Simulation summary

extra F atom at the dangling bond of a C atom bound to three Si atoms in the vicinity of the SiO₂/4H-SiC(11-20) interface, 0.9 Å from interface 2, 4H-SiC side
functional: HISS
remark: one site in one model; the site was built around H, so may be tight; a lower structure may be missing; not checked against measurements
binding energy (positive if bound) relative to a free F atom (charge 0 before and after): 3.01 eV
binding energy (positive if bound) relative to a free F atom (Fermi level at the VBM of 4H-SiC): 3.01 eV
binding energy (positive if bound) relative to a free F atom (Fermi level at mid-gap of 4H-SiC): 3.01 eV

an O vacancy with added F near the interface of orthorhombic Hf0.5Zr0.5O2(100) on amorphous SiO2, 0.7 Å into the orthorhombic Hf0.5Zr0.5O2 from interface 1
functional: HISS
remark: one site in one model; a lower state of another sort isn't counted; not checked against measurements
binding energy (positive if bound) relative to a free F atom (Fermi level at the VBM of orthorhombic Hf0.5Zr0.5O2): 1.99 eV
binding energy (positive if bound) relative to a free F atom (Fermi level at mid-gap of orthorhombic Hf0.5Zr0.5O2): 5.21 eV